Simulation summary

r2SCAN meta-GGA run on Ru (ruthenium) (P63/mmc), unsupported (10-10) film with a thickness of 1.88 nm, made, 16-atomic-layer slab, Ru-terminated on both sides with an unrelaxed first interlayer spacing of 0.78 Å (remark: this method missed its lab check on elements' work functions; magnetic here, unlike the bulk, perhaps spuriously) finished: Φ = 4.77 eV